| formula | symmetry | measured | theory | electron effective mass [m_e] |
|---|---|---|---|---|
| rock salt BrTl | Fm-3m | BrTl (cubic, Pm-3m): electron mass 0.5 m_e (polaron) | r2SCAN+rVV10 | 0.33 |